DFT results

- low-density amorphous InGaZnO4 (4.75 g/cm³), In atom (bonded to 5 O at 2.07 to 2.25 Å), sample 7, generated by quenching, no defect introduced: LAK on r2SCAN geometries (remark: such values missed their lab check, which had only other elements; a learned potential made the glass) ¹¹⁵In NQCC (C_Q) -264 MHz
- intermediate of the gas-phase ligand exchange Cu(Me-amd) + SiH3N(CH3)2 → Cu(N(CH3)2) + SiH3N(C(CH3)(NCH3))(CH3), singlet, with both the old and the new bonds; Me-amd: N,N'-dimethylacetamidinate: ωB97X-D3(BJ) molar entropy at 298 K and 1 bar referenced to the isolated reactants -202.8 J/(mol K), d(Cu–Si) of the additional bond between the reactants 2.36 Å, Mayer bond order of the extra copper–silicon bond connecting the two reactant fragments 0.18, Hirshfeld charge of the first reactant fragment 0.29 e
- gas-phase dissociative ionization e⁻ + SiCl2(OMe2) → SiCl2 + Me2O⁺ + 2 e⁻: ωB97M-V//ωB97X-D3(BJ) (remark: not checked against measurements) thermodynamic threshold energy at 0 K 10.40 eV
- In-Ga-Zn oxide (amorphous, 2:2:1 metal atomic ratio), O atom (bonded to 3 In; 2.62 Å from the defect) at interstitial H (charge -1; as H on metal; nearest metals In at 1.8 Å, In at 1.9 Å, Ga at 2.7 Å, Ga at 3.2 Å and In at 3.4 Å): LAK on r2SCAN geometries (remark: such values missed their lab check; a learned potential made the glass; usually not the lowest form at this charge) oxygen-17 quadrupolar coupling C_Q 4.75 MHz